First-principles data

GGA-PBEsol run on rhombohedral RuGaH6 (space group R-3, #148) finished: formation enthalpy = 0.34 eV atom⁻¹